With DFT (r2SCAN), we obtain for V_As^{×} (site 2 of 4) in ordered Zr0.75Ti0.25As (space group P3m1, #156) (32-atom cell) an average displacement of first-nearest-neighbor atoms away from the defect site of 0.067 Å and a maximum displacement of a host atom from its unrelaxed position of 0.083 Å.
With hybrid DFT (HSE06), we obtain for the (010) surface of PbCd2ZnSe4 (space group Cm) (4.2 Å film) a conduction band minimum below the vacuum level of 2.75 eV.
Calculations on a (100)-oriented surface of HfS4W (space group P21, #4) (5.6 Å film) with hybrid DFT (HSE06) (remark: doubtful) yield an electron work function of 5.54 eV.
With HSEsol, we obtain for the (100) surface of LaGa3Al (space group I4mm) (4.5 Å film) a computed electronic band gap of 0.00 eV.
Calculations on HfSe2TaTe2 (space group P2/m, #10) with DFT (LDA) yield a near-Fermi-level density of states (DOS, window half-width ≈ 0.2 eV) of 0.459 states/eV per atom.
With DFT-PBEsol, we obtain for a (010)-oriented surface of BiPSr2Zn (space group P21/m, #11) (6.7 Å film) a conduction band minimum below the vacuum level of 3.11 eV.
With HSE12, we obtain for Cd3HgSe2S2 (space group Amm2) a volume of 27.2 A^3/atom.
With DFT (r2SCAN), we obtain for Ti substituting for W in WMn4Ru (space group F-43m) (1 in 4) a ΔE_sub of -0.50 eV.
With DFT (r2SCAN), we obtain for V_C^{×} (site 3 of 5) in C5MoTiZr3 (space group Cm, #8) (30-atom cell) a near-Fermi-level density of states (DOS, window half-width ≈ 0.4 eV) of 0.258 states/eV per atom.
Calculations on a neutral Cs vacancy in Cs2AgIrCl6 (space group Fm-3m) (30-atom cell, from the pure elements) with vdW-DF (remark: doubtful: it includes the strain energy of another functional's geometry) yield a defect formation enthalpy ΔHf of 5.03 eV.
Calculations on a (11-20)-oriented surface of AlB2-type B2Hf (space group P6/mmm, #191) (9.4 Å film) with DFT-PBEsol yield an electron work function of 4.36 eV. In the lab, B2Hf (P6/mmm) shows a work function of 3.85 eV.
Calculations on Pd_Mg in CMgN2 (space group R-3m, #166) (1 in 16) with MS0 yield a total magnetic moment per cell of 1.998 μ_B and a max. atomic spin moment ms of 1.209 μ_B.
Calculations on CoMo5Nb6 (space group Immm, #71) with DFT (r2SCAN) yield a near-Fermi-level density of states (DOS, window half-width ≈ 0.4 eV) of 0.630 states/eV per atom.
With HISS, we obtain for GeHgTe4Tl2 (space group I-42m, #121) a computed electronic band gap of 0.89 eV.
With hybrid DFT (HSE06), we obtain for Au2LaPt2 (space group Immm, #71) a bulk modulus B of 126 GPa.
Calculations on Sn_Al in AlInTe3 (space group R3m, #160) (1 in 7) with r2SCAN+rVV10 yield a unit-cell parameter a of 4.167 Å, a lattice constant c of 30.39 Å and an atomic volume change ΔΩ/Ω0 of 4.787 %.
With DFT (r2SCAN), we obtain for Na_In in chalcopyrite CuInSe2 (1 in 8) a unit-cell parameter a of 5.793 Å, a lattice constant c of 11.74 Å, a mean distance between the dopant and its 4 nearest neighbours of 2.729 Å and an atomic volume change ΔΩ/Ω0 of 0.172 %.
Calculations on Na substituting for Ca in SrCaGaSi (space group Amm2) (1 in 7) with DFT (r2SCAN) yield a near-Fermi-level density of states (DOS, window half-width ≈ 0.4 eV) of 0.364 states/eV per atom.
Calculations on Ge_Si (6-fold site) in Ni6Si4Zr (space group P-6m2, #187) (25% Ge) with MGGAC (remark: doubtful: the average over energy may be far from the value at the Fermi level itself, and can even change the other way) yield a near-Fermi-level density of states (DOS, window half-width ≈ 0.4 eV) of 0.488 states/eV per atom.
Calculations on a (010)-oriented surface of Co3O6Rb (space group C2/m, #12) (16.8 Å film) with WC (remark: doubtful: it includes the strain energy of another functional's geometry) yield a surface energy γ of 1.22 J m-2.
Calculations on Ba3HfO7Zr (space group Cmcm, #63) with r2SCANh yield a computed electronic band gap of 4.74 eV.
With hybrid DFT (HSE06), we obtain for a (100) film of CaVO3 (about 8 Å thick, with S for the outermost O) (remark: doubtful) an electron work function of 5.70 eV.
With rVV10, we obtain for S_As^{×} in AsS (space group C2/m, #12) (36-atom cell) a near-Fermi-level density of states (DOS, window half-width ≈ 0.4 eV) of 0.131 states/eV per atom.
Calculations on the (110) surface of Sc5CoAg4 (space group P4/mmm) (4.6 Å film) with DFT (r2SCAN) yield an avg. NN distance rNN of 2.702 Å, a slab thickness between the outermost nuclei of 2.467 Å and a closest atom–atom distance of 2.484 Å.